Compound  Symmetry  System  Method  Remark  Result
HCOOH* dissociation to COOH* + H* on CO/Ru(10-15) with 8.9 CO species/nm²  -  supercell area of 1.35 nm²  rev-vdW-DF2  this method missed its lab check on clean surfaces' barriers; the barrier may be too high, as the path starts above the reactants' lowest state; the layer rearranges into a higher form than its reference, and a lower one may exist; the search may have missed a lower arrangement of the layer; the clean surface's value is doubtful  TS energy shift, covered minus clean surface, gas-referenced 0.76 eV
Ge4Se3S  P-1  Si on S's site, an ordered alloy  r2SCAN+rVV10 with HSE06 band edges  a charge may not be stable; a further charge may be stable  max. stable charge state q 2 e
monoclinic zirconium oxide  P2_1/c  C_O-Ge_Zr associate, charge +1, spin 1/2, on the O site with 4 Zr at a mean 2.21 Å, about C1 symmetry, nucleus: Zr with 7 O at 2.01 to 2.43 Å, 3.39 Å from the atom with the most spin  DD-PBE0 on HSE06 geometries  this charge is never the stable one; the isotropic part lacks core polarization  ⁹¹Zr anisotropic hyperfine coupling constant b (A∥ = a + 2b) -1.75 MHz
Al(CH3)3 adsorbate on Al-terminated Al3Ti(110) bearing 6.4 I atoms nm⁻²  -  supercell area of 1.4 nm²  optB88-vdW//rev-vdW-DF2  the same calculation in rev-vdW-DF2 missed its lab check on clean surfaces; the layer has a lower arrangement that the search missed  E_ad (negative = bound) -0.63 eV